DFT results

| Formula | Case | Method | Remark | Quadrupole coupling C_Q of ⁷¹Ga [MHz] |
|---|---|---|---|---|
| reduced-density amorphous InGaZnO4 (ρ = 5.24 g cm⁻³) | Ga atom (bonded to 5 O; 3.71 Å from the defect) at interstitial H (charge +1; as a hydroxyl; nearest metals In at 2.6 Å, Zn at 2.6 Å, Ga at 2.7 Å, In at 2.8 Å and Zn at 2.8 Å) | LAK on r2SCAN geometries | such values missed their lab check; a learned potential made the glass | 9.6 |